Simulation summary

When Ba7Hf4O17 (P21/c, monoclinic) is calculated with r²SCAN+rVV10, the bulk modulus is 124 GPa.
When K12As4O17 (P1, triclinic) is calculated with r²SCAN+rVV10, the bulk modulus is 34 GPa.
We ran r2SCAN on ThHf2N2 (thorium hafnium nitride) (R-3m, rhombohedral) and found that its bulk modulus is 173 GPa.
When RaSiC3 (P6/mmm, hexagonal) is calculated with r2SCAN, the bulk modulus is 100 GPa.
When CoNi3Si4 (cobalt nickel silicide) (P21/m, monoclinic) is calculated with r2SCAN, the bulk modulus is 190 GPa.
When CsLuAu2Sb2 (cesium lutetium gold antimonide) (P63/mmc, hexagonal) is calculated with r2SCAN, the bulk modulus is 45 GPa.
When Ba3Ta5O15 (P4/mbm) is calculated with r2SCAN, the bulk modulus is 188 GPa.
When CaLaTaO4F2 (P-1) is calculated with r2SCAN, the bulk modulus is 109 GPa.
We ran PBEsol on Ti2Te3 (titanium telluride) (Cm, monoclinic) and found that its bulk modulus is 60 GPa.
When Zn2Ir4NaKGe4 (Pmma, orthorhombic) is calculated with r²SCAN+rVV10, the bulk modulus is 56 GPa.
When Li6PbCd2O6 (lithium lead cadmium oxide) (R-3, rhombohedral) is calculated with r2SCAN, the bulk modulus is 100 GPa.
We ran r2SCAN on Zr2Nb3AlGeSi2 (P41) and found that its bulk modulus is 165 GPa.
Measurements on WSi2 (I4/mmm) find a bulk modulus of 222 GPa. When WSi2 (tungsten silicide) (Cccm, orthorhombic) is calculated with r2SCAN, the bulk modulus is 236 GPa.
When Zr4BN3 (Pm-3m, cubic) is calculated with r2SCAN, the bulk modulus is 234 GPa.
We ran r²SCAN+rVV10 on Al3SbTe2 (P3m1) and found that its bulk modulus is 30 GPa.
When Mn4AlB4 (Immm) is calculated with r2SCAN, the bulk modulus is 155 GPa.
When GaHg2Ca4KC16 (P-3m1, trigonal) is calculated with r²SCAN+rVV10, the bulk modulus is 88 GPa.
When Cs2Ir2Cu4P5 (I4/mmm) is calculated with PBEsol, the bulk modulus is 61 GPa.
We ran r2SCAN on CsNi12N4 (cesium nickel nitride) (P4/mmm, tetragonal) and found that its bulk modulus is 58 GPa.
When HfLu4Ge3O14 (R-3m, rhombohedral) is calculated with r2SCAN, the bulk modulus is 217 GPa.
We ran r²SCAN+rVV10 on Ac2O2Te (I4/mmm, tetragonal) and found that its bulk modulus is 68 GPa.
We ran r2SCAN on ordered Ni2Ge0.5Si0.5 (P-6m2, hexagonal) and found that its bulk modulus is 212 GPa.
We ran r2SCAN on MgSc4Al6O16 (magnesium scandium aluminum oxide) (Cm, monoclinic) and found that its bulk modulus is 160 GPa.
When ordered PdIn0.5Al0.5 (P4/mmm, tetragonal) is calculated with r2SCAN, the bulk modulus is 147 GPa.